When Ca5In2Sb6 (Pbam) is calculated with an independent-particle absorption spectrum (r2SCAN, shifted to r2SCAN+rVV10's gap), the calculated energy of the absorption threshold above the fundamental gap is 0.45 eV.
We ran an independent-particle absorption spectrum (r2SCAN+rVV10, shifted to HSE06's gap) on BaAg2SiS4 (I222, no. 23) (gap: HSE06, wavelength: 589, thickness: 500) and found that its calculated energy of the absorption threshold above the fundamental gap is 1.30 eV, its RI at 589 nm is 2.51 and its refractive-index anisotropy at 589 nm is 0.157.
We ran an independent-particle absorption spectrum (r2SCAN, shifted to HSE06's gap) on BiScO4 (I4_1md, no. 109) and found that its calculated energy of the absorption threshold above the fundamental gap is 0.76 eV.
When Ba3MnTa2O9 (P-3m1) is calculated with an independent-particle absorption spectrum (r2SCAN, shifted to HSE06's gap), the calculated energy of the absorption threshold above the fundamental gap is 1.20 eV, the refractive-index anisotropy at 589 nm is 0.014 and the RI at 589 nm is 2.07.
We ran an independent-particle absorption spectrum (r2SCAN+U, shifted to HSE06's gap) on cupromolybdite (Cu3Mo2O9) (gap: HSE06, wavelength: 248, thickness: 500) and found that its calculated energy of the absorption threshold above the fundamental gap is 0.08 eV, its RI at 248 nm is 2.43 and its refractive-index anisotropy at 248 nm is 0.252.
When ZnSn3Nb2O9 (Cm) (gap: HSE06, wavelength: 589, thickness: 500) is calculated with an independent-particle absorption spectrum (r2SCAN, shifted to HSE06's gap), the calculated energy of the absorption threshold above the fundamental gap is 0.69 eV, the RI at 589 nm is 2.43 and the refractive-index anisotropy at 589 nm is 0.069.
When sulvanite-type copper tantalum sulfide is calculated with an independent-particle absorption spectrum (r2SCAN, shifted to HSE06's gap), the calculated energy of the absorption threshold above the fundamental gap is 0.55 eV.
When Tl3F5 (Pnma, no. 62) (gap: G0W0, wavelength: 589, thickness: 500) is calculated with an independent-particle absorption spectrum (r2SCAN, shifted to G0W0's gap), the calculated energy of the absorption threshold above the fundamental gap is 0.34 eV, the RI at 589 nm is 1.82 and the refractive-index anisotropy at 589 nm is 0.011.
We ran an independent-particle absorption spectrum (r2SCAN, shifted to HSE06's gap) on CuPt-ordered InGaP2 (R3m) (gap: HSE06, wavelength: 589, thickness: 500) and found that its calculated energy of the absorption threshold above the fundamental gap is 0.16 eV, its RI at 589 nm is 3.36 and its refractive-index anisotropy at 589 nm is 0.044.
We ran an independent-particle absorption spectrum (r2SCAN+rVV10, shifted to HSE06's gap) on Cu2MgSiSeS3 (Pmn21) and found that its calculated energy of the absorption threshold above the fundamental gap is 0.27 eV, its refractive-index anisotropy at 589 nm is 0.111 and its RI at 589 nm is 2.58.
We ran an independent-particle absorption spectrum (r2SCAN, shifted to G0W0's gap) on SrIn2O4 (Pnma) (gap: G0W0, wavelength: 589, thickness: 500) and found that its calculated energy of the absorption threshold above the fundamental gap is 0.31 eV, its RI at 589 nm is 1.98 and its refractive-index anisotropy at 589 nm is 0.031.
When Cu2MgSiTe4 (I-42m, no. 121) is calculated with an independent-particle absorption spectrum (r2SCAN+rVV10, shifted to HSE06's gap), the calculated energy of the absorption threshold above the fundamental gap is 0.13 eV, the refractive-index anisotropy at 589 nm is 0.270 and the RI at 589 nm is 3.61.
We ran an independent-particle absorption spectrum (r2SCAN, shifted to HSE06's gap) on Pb4La2O7 (P-1, no. 2) and found that its calculated energy of the absorption threshold above the fundamental gap is 0.11 eV, its refractive-index anisotropy at 589 nm is 0.104 and its RI at 589 nm is 2.23.
We ran an independent-particle absorption spectrum (r2SCAN, shifted to HSE06's gap) on potassium tellurate(IV) (P-3, no. 147) (gap: HSE06, wavelength: 589, thickness: 500) and found that its calculated energy of the absorption threshold above the fundamental gap is 0.20 eV, its RI at 589 nm is 1.73 and its refractive-index anisotropy at 589 nm is 0.108.
When ZrGe2O6 (Pbcn, no. 60) is calculated with an independent-particle absorption spectrum (r2SCAN, shifted to HSE06's gap), the calculated energy of the absorption threshold above the fundamental gap is 0.30 eV, the refractive-index anisotropy at 589 nm is 0.050 and the RI at 589 nm is 2.06.
When Bi7O5F11 (C2, no. 5) is calculated with an independent-particle absorption spectrum (r2SCAN, shifted to HSE06's gap), the calculated energy of the absorption threshold above the fundamental gap is 0.11 eV, the refractive-index anisotropy at 589 nm is 0.093 and the RI at 589 nm is 2.03.